First-principles data

gas-phase reaction Rh(MeCp)(chd) → Rh(cyclo[CH2CHCHCHCHCH]) + MeCpH, MeCpH: 1-methylcyclopentadiene, chd: 1,3-cyclohexadiene by ωB97M(2)//PBE0-D3(BJ) (remark: the same calculation in ωB97M-V missed its lab check on main-group barriers; the saddle lies below the separated products) => ΔH‡_298 (single step) 308.6 kJ/mol
gas-phase reaction SiMe3(NEt2) + HF → SiMe3F + HNEt2 by CCSD(T)//PBE0-D3(BJ) (remark: not checked against measurements; the barrier from the reactants' complex may be much higher) => apparent enthalpy barrier of the single step at 298 K, relative to infinitely separated reactants 20.5 kJ/mol
the gas-phase reaction SiBr2I2 → SiBr2 + I2 by RPBE//PBE0-D3(BJ) (remark: the same calculation in ωB97M-V missed its lab check on main-group barriers) => ΔH‡_298 (single step) 248.1 kJ/mol
gas-phase conversion of TaF5 to Ta(HCOO)F4 via protonolysis by HCOOH with release of HF by ωB97M-V//ωB97X-D3(BJ) (remark: this method missed its lab check on activation energies; the saddle lies below the separated products) => 298 K activation enthalpy for the singlet channel measured from the separated-reactant asymptote -15.5 kJ/mol
gas-phase abstraction Ir(MeCp)(chd) + CH3 → Ir(cyclo[C(CH2)CHCHCHCH])(chd) + CH4, chd: 1,3-cyclohexadiene by ωB97M-V//ωB97X-D3(BJ) (remark: this method missed its lab check on activation energies) => ΔH‡ (298 K, doublet path, vs. separated reactants) 45.7 kJ/mol
gas-phase reaction SiH3(SMe) → SiH2 + MeSH by PBE0-D3(BJ) (remark: not checked against measurements; the saddle lies below the separated products) => ΔH^‡(298 K), single step 235.9 kJ/mol, entropy of activation at 298 K and 1 bar (one step) 4 J/(mol K)
the gas-phase reaction TiEt(NMe2)3 → TiH(NMe2)3 + C2H4 by r2SCAN-D4//PBE0-D3(BJ) (remark: not checked against measurements) => ΔH^‡(298 K), single step 152.3 kJ/mol
gas-phase ligand exchange Pt(acac)2 + BH3 → PtH(acac) + BH2OC(CH3)(CHC(CH3)(O)), acac: acetylacetonate by r2SCAN-D4//ωB97X-D3(BJ) (remark: not checked against measurements) => 298 K activation enthalpy for the singlet channel measured from the separated-reactant asymptote 22.8 kJ/mol